[HSE06 hybrid DFT] monoclinic hafnium oxide [P2_1/c], Sn–Nb complex (Sn_Hf–Nb_Hf), charge -2, spin 1/2, about C1 symmetry, nucleus: O with 3 Hf at 2.07 to 2.32 Å and 1 Nb at 2.27 Å, 2.27 Å from the atom with the most spin (remark: the sign means little, as η is near 1): ¹⁷O C_Q = -1.20 MHz, asymmetry parameter of the electric-field-gradient (EFG) tensor = 0.94